Formula	Space group	Method	Result
HgGeS	P3m1	r2SCAN+rVV10	magnitude of CQ(S) 4.02 MHz; maximum sulfur nuclear quadrupole resonance (NQR) frequency 2.01 MHz
LaCuTa2O7Cl	P4/mmm	DFT (r2SCAN)	magnitude of CQ(Cu) 52.8 MHz; maximum copper nuclear quadrupole resonance (NQR) frequency 26.4 MHz; Ta-site Vzz -7.19 ×10²¹ V/m²; Ta quadrupolar asymmetry parameter ηQ 0.00; magnitude of CQ(Ta) 551 MHz; maximum tantalum nuclear quadrupole resonance (NQR) frequency 118 MHz
C14H12MnN2O4S	P-1	r2SCAN+rVV10	magnitude of CQ(S) 46.4 MHz; maximum sulfur nuclear quadrupole resonance (NQR) frequency 24.5 MHz
Cs3Na2LaF9	P-3m1	DFT (r2SCAN)	magnitude of CQ(La) 30.8 MHz; maximum lanthanum nuclear quadrupole resonance (NQR) frequency 6.52 MHz
TaCoZn2	P4mm	DFT (r2SCAN)	magnitude of CQ(Co) 4.74 MHz; maximum cobalt nuclear quadrupole resonance (NQR) frequency 1.02 MHz
potassium gold oxide (KAuO)	I4/mmm	DFT (r2SCAN)	magnitude of CQ(O) 7.22 MHz; maximum oxygen nuclear quadrupole resonance (NQR) frequency 2.13 MHz
Ca3LaGa4 intermetallic	P4/mmm	DFT (r2SCAN)	magnitude of CQ(Ga) 4.08 MHz; maximum gallium nuclear quadrupole resonance (NQR) frequency 2.06 MHz
nickel germanide (Ni3Ge)	P63/mmc	DFT (r2SCAN)	magnitude of CQ(Ge) 11.1 MHz; maximum germanium nuclear quadrupole resonance (NQR) frequency 1.85 MHz